First-principles data

C11H11F2NO3 [P21, no. 4]
functional: HSE06
calculated minimum vertical gap between the valence and conduction bands: 4.93 eV
calculated electronic band gap Eg with SOC included: 4.93 eV

MgZrAs2 [R-3m, no. 166]
functional: r²SCAN
imaginary dielectric function ε2 (interband only) at 0.5 eV: 1.4
imaginary dielectric function ε2 (interband only) at 0.75 eV: 0.76
imaginary dielectric function ε2 (interband only) at 1 eV: 5.1
imaginary dielectric function ε2 (interband only) at 1.25 eV: 16
imaginary dielectric function ε2 (interband only) at 1.5 eV: 32
imaginary dielectric function ε2 (interband only) at 2 eV: 10

CsLaZnSe3 [Cmcm]
functional: r²SCAN+rVV10
conduction-band density-of-states effective mass: 0.42 mₑ
NC (300 K): 6.9e+18 cm⁻³
ΔE to next CB: 0.36 eV
valence-band hole effective mass: 1.2 mₑ
DOS effective mass m*_DOS (holes): 2.4 mₑ
effective DOS Nv (T = 300 K): 9.4e+19 cm⁻³

FeSb2O3Br2 [P-1, no. 2]
functional: r²SCAN+U+rVV10
electric field gradient Vzz at Fe: 16.3 ×10²¹ V/m²
electric field gradient asymmetry η at the iron nucleus: 0.32

EuAuGe [Imm2, no. 44]
functional: r²SCAN
reflectivity for light of wavelength 450 nm: 48 %
reflectivity for light of wavelength 550 nm: 48 %
reflectivity for light of wavelength 633 nm: 45 %
reflectivity for light of wavelength 650 nm: 44 %

Ag2MgSbSe4 [I-4, no. 82]
functional: r²SCAN+rVV10
4d-projected electron count per Ag site in the occupied bands: 9.8
occupied Ag 4d band centre relative to EF: -3.85 eV
5s-projected electron count per Sb site in the occupied bands: 1.8
occupied Sb 5s band centre relative to EF: -9.78 eV
5p-projected electron count per Sb site in the occupied bands: 2.5
4p-projected electron count per Se site in the occupied bands: 4.8

diphosphorus trisulfide [Pmn21, no. 31]
functional: HSE06
calculated minimum vertical gap between the valence and conduction bands: 3.30 eV
calculated electronic band gap Eg with SOC included: 3.18 eV

K2La2Ti3O10 [I4/mmm, no. 139]
functional: HSE06
calculated band-gap energy: 3.6 eV
measured: band gap = 3.6 eV

RaCaMgP2 [Cmc21, no. 36]
functional: r²SCAN+rVV10
effective electron mass in the a direction: 0.20 mₑ
effective mass of electrons along the crystallographic c axis: 0.67 mₑ
me*[010]: 0.92 mₑ

MgIn4S7 [P-3m1, no. 164]
functional: r²SCAN+rVV10
average atomic basin volume of magnesium from Bader analysis: 5.9 Å3
average atomic basin volume of indium from Bader analysis: 15.4 Å3
average atomic basin volume of sulfur from Bader analysis: 27.5 Å3

Mg4SnGe [R-3m, no. 166]
functional: r²SCAN
heat of formation: -0.3 eV per atom

Hf2MoIr [P4/mmm, no. 123]
functional: r²SCAN
unscreened Drude ħω_p: 5.23 eV
lowest bare plasma energy over all polarisations: 4.78 eV
lowest plasmon energy ħω_pl: 13.90 eV
solar absorptivity of the opaque material: 41 %
luminous transmittance of a 10 nm thick film: 23 %
energy width ΔE of the hyperbolic window: 0.00 eV